First-principles data

Q: What does r2SCAN shifted to the HSE06 gap give for Ce2O(AsO4)2 in Cmce?
A: The index of refraction for a-polarized light (589 nm) is 1.84, the nb(589 nm) is 2.03 and the n (E ∥ c, λ = 589 nm) is 1.92.

Task: estimate the r2SCAN shifted to the HSE06 gap result for F5KNa2Zn in Immm, No. 71.
Answer: index of refraction for a-polarized light (589 nm) 1.40, nb(589 nm) 1.39 and n (E ∥ c, λ = 589 nm) 1.40

Task: estimate the r2SCAN shifted to the HSE06 gap result for AgF6SnTl in P312, No. 149.
Answer: no(589 nm) 1.56 and n (E ∥ c, λ = 589 nm) 1.55

Q: What does r2SCAN shifted to the HSE06 gap give for Na2SrPuO4 in P2/m?
A: The real part of the refractive index at 589 nm with the electric field 41° off the a axis is 1.76, the nb(589 nm) is 1.90 and the n (λ = 589 nm, E at 20° to c) is 1.95.

Task: estimate the r2SCAN shifted to the HSE06 gap+SOC result for double perovskite CaO6Sr2U.
Answer: n (λ = 589 nm, E at 17° to c) 1.93, nb(589 nm) 1.94 and real part of the refractive index at 589 nm with the electric field 18° off the a axis 1.95

Q: What does r2SCAN shifted to the HSE06 gap give for CaCeLi6O6 in P-31c, No. 163?
A: The no(589 nm) is 1.80 and the n (E ∥ c, λ = 589 nm) is 1.84.

Task: estimate the r2SCAN+rVV10 shifted to the HSE06 gap result for ordered Rb0.5Na0.5TlCl4 in I-4, No. 82.
Answer: no(589 nm) 1.89 and n (E ∥ c, λ = 589 nm) 1.84

Task: estimate the r2SCAN+U+rVV10 shifted to the HSE06 gap result for BiBr8Co2Cs in R-3, No. 148.
Answer: no(589 nm) 2.08 and n (E ∥ c, λ = 589 nm) 2.11